Calculated properties

Formula & Symmetry & Case & Method & Result \\
\hline
Ca$_{2}$SeTe (11$\bar{2}$0) surface & R$\bar{3}$m & slab thickness = 8.7 Å & HSE06 & VBM depth below vacuum 4.99 eV \\
InAl$_{3}$O$_{6}$ & R3 & Cd$_{Al}$ center (site 2 of 3), 1 out of 12 & PBEsol & total magnetic moment per cell 1 μ_B; largest on-site spin moment 0.090 μ_B \\